Computed values

PbGe in P6$_{3}$mc, #186, 4.5 GPa by PBE (remark: doubtful) -> H − H(NiAs-type) 111.8 meV per atom
MnS in F$\bar{4}$3m, #216, 2 GPa by MACE-MPA-0 (machine-learned potential) -> H − H(NiAs-type) 74.10 meV per atom
MoC in P4/nmm, #129, 10 GPa by RPBE (remark: doubtful: it includes the strain energy of another functional's geometry) -> H − H(NiAs-type) 121.8 meV per atom